DFT results

Within HSE06, a Ga-site vacancy close to the interface of Si₃N₄ on the polar Al₀.₂₅Ga₀.₇₅N faces (depth 5.8 Å into Al₀.₂₅Ga₀.₇₅N from interface 1 (metal-face Al₀.₂₅Ga₀.₇₅N(0001)/Si₃N₄ interface), bonded to 4 N) (remark: one site in one model; the defect moves or rebonds away from this site; this method missed its lab check) is found to have an Et − Ev (+4/+3), Al₀.₂₅Ga₀.₇₅N of 0.22 eV, a distance below the Al₀.₂₅Ga₀.₇₅N CBM of the Fermi level at which charge states +4 and +3 have equal formation energy of 3.51 eV, a +4/+3 trap level above the valence band edge of amorphous Si₃N₄ of -0.61 eV, a separation between the amorphous Si₃N₄ conduction-band edge and the +4/+3 trap level, EC − Et of 5.06 eV, an Et − Ev (+3/+2), Al₀.₂₅Ga₀.₇₅N of 1.20 eV and a distance below the Al₀.₂₅Ga₀.₇₅N CBM of the Fermi level at which charge states +3 and +2 have equal formation energy of 2.52 eV.
Within HISS, an interface-adjacent H interstitial in the Al₂O₃/Al₀.₂₅Ga₀.₇₅N(0001) heterostructure (N-face (0001̄) Al₀.₂₅Ga₀.₇₅N/amorphous Al₂O₃ interface 2, 4.6 Å on the a-Al₂O₃ side, bonded to 1 O in charge state +1, to 2 Al in charge state -1) (remark: one site in one model; its depth differs with its charge; the same calculation in HSE06 missed its lab check) is found to have an Et − Ev (+1/-1), Al₀.₂₅Ga₀.₇₅N of 3.66 eV.
Within TASK, an O vacancy near the interface of SiO2 on the polar faces of Al0.25Ga0.75N (1.4 Å into the amorphous SiO2 from interface 1, the metal face, (0001), of Al0.25Ga0.75N against SiO2, at a site bonded to 1 Ga + 2 Si) (remark: one site in one model; a metastable level in HSE06; includes a wider rearrangement of the stack; the carrier is trapped on other atoms nearby; not converged with the cell's size; the same calculation in HSE06 missed its lab check) is found to have an Et − Ev (+2/+1), Al₀.₂₅Ga₀.₇₅N of 2.24 eV and an Et − Ev (+1/0), Al₀.₂₅Ga₀.₇₅N of 2.58 eV.
Within HSE06, near-interface V_Ga, fully strained (pseudomorphic) Al₀.₂₅Ga₀.₇₅N on GaN(0001) (depth 6.2 Å in GaN, interface 1 = Ga-polar (0001) GaN meeting Al₀.₂₅Ga₀.₇₅N, 4 N nearest neighbours) (remark: one site in one model; this method missed its lab check) is found to have an Et − Ev (-1/-2), Al₀.₂₅Ga₀.₇₅N of 2.09 eV, a distance below the Al₀.₂₅Ga₀.₇₅N CBM of the Fermi level at which charge states -1 and -2 have equal formation energy of 1.63 eV, an Et − Ev (-2/-3), GaN of 2.23 eV, a distance below the GaN CBM of the Fermi level at which charge states -2 and -3 have equal formation energy of 0.98 eV, an Et − Ev (-2/-3), Al₀.₂₅Ga₀.₇₅N of 2.50 eV and a distance below the Al₀.₂₅Ga₀.₇₅N CBM of the Fermi level at which charge states -2 and -3 have equal formation energy of 1.22 eV.